First-principles data

[r²SCAN+rVV10] hydrogenated amorphous silicon carbonitride (SiCN:H) with 39% H (modelled as Si36N22C28H54), reaction Si-N + HF → Si-F + H-N of one molecule with one Si-N bond, at one 1.76 Å bond picked for a low transition state, with the attacked Si bonded to 1 H, 1 N and 2 C, and the leaving N to 3 Si at angles of 106° and 117° to the bond, with the molecule beside it, before it reacts (remark: the glass is a bond-switching model): Bader charge of the attacked Si = 2.82 e, Bader charge of the leaving N = -2.26 e, Bader charge of the molecule's F = -0.80 e, Bader charge of the transferred H = 0.70 e
[r²SCAN+rVV10] amorphous SiC:H with a hydrogen content of 42 at.% (simulation cell Si40C44H60), reaction Si-C + NH3 → Si-NH2 + H-C of one molecule with one Si-C bond, at one 1.91 Å bond picked as typical, with the attacked Si bonded to 4 C, and the leaving C to 1 H and 3 Si at angles of 107°, 111° and 115° to the bond, at the transition state (remark: the glass is a bond-switching model): Bader charge of the attacked Si = 2.71 e, Bader charge of the leaving C = -1.89 e, Bader charge of the molecule's N = -1.49 e, Bader charge of the transferred H = 0.41 e
[r²SCAN+rVV10] Si32C16O48H32 model of organosilicate glass (SiCOH) in which one bridge in four is CH2, reaction Si-O + HF → Si-F + H-O of one molecule with one Si-O bond, at one 1.62 Å bond picked for a low product, with the attacked Si bonded to 4 O, and the leaving O to 2 Si at an angle of 162° to the bond, before the molecule comes (remark: the glass is a bond-switching model): Bader charge of the attacked Si = 3.28 e, Bader charge of the leaving O = -1.64 e
[r²SCAN+rVV10] Si2N2O in non-crystalline form, reaction Si-O + HF → Si-F + H-O of one molecule with one Si-O bond, transition structure for one 1.64 Å bond taken as typical, between an attacked Si with 1 O and 3 N nearest neighbours and a leaving O with 2 Si at 122° to the bond (remark: a learned potential made the glass; other bonds change too; the highest of 2 saddles; the attacked bond doesn't fully break; a higher saddle may lie on the way): Bader charge of the attacked Si = 3.09 e, Bader charge of the leaving O = -1.55 e, Bader charge of the molecule's F = -0.85 e, Bader charge of the transferred H = 0.66 e